Calculated properties

[r2SCAN] CuIrF6 in P-1, (111) surface, ending in half a plane of F over 2 F and CuIr, from the bulk band edges: electron affinity χ = 7.13 eV
[r2SCAN with HSE06 band edges] fergusonite lutetium orthoniobate in C2/c, Ce_Lu center (remark: further charges may be stable): zero-phonon transition energy for hole capture by the q = 0 defect = 3.20 eV, relaxation energy for hole capture in charge state 0 = 0.70 eV, average vibrational quantum for hole capture by a center of charge 0 = 77 meV, lower bound on the electron–phonon coupling strength (Huang–Rhys S) for hole capture at defect charge 0 = 9.0, classical activation barrier to radiationless hole capture at a centre of charge 0 = 2.26 eV, free-to-bound emission peak (radiative hole capture, initial q = 0) = 2.51 eV
[r2SCAN] Gd2ZnO4 in C2/m, (001) surface, ending in O over Gd: shift of the outer O atoms toward the vacuum, relative to the slab midplane = -0.08 angstrom
[r2SCAN] Hf2Ru3Sb2 in R3m, (10-11) surface, ending in Sb over Ru, Hf, Ru, Sb and Ru, from the bulk band edges: ionization potential (IP) = 4.23 eV
[DD-RSH-CAM] K2LiGaF6 in Fm-3m, K_Li center: ε(0/+1) − E_v = 3.54 eV, donor ionization energy (0/+1) = 9.91 eV
[r2SCAN+rVV10] AgMg2InSe4 in I-42m: first-neighbor distance r(Mg–Se) = 2.57 angstrom, first-neighbor distance r(In–Se) = 2.59 angstrom, first-neighbor distance r(Ag–Se) = 2.65 angstrom
[HSE06] Rb2SiAs2 in Ibam, (010) surface, ending in Rb over As, from the bulk band edges: electron affinity χ = 0.86 eV
[r2SCAN] Co4Ga in I4/m, (101) surface, ending in Co over Co: E_vac − E_F = 4.45 eV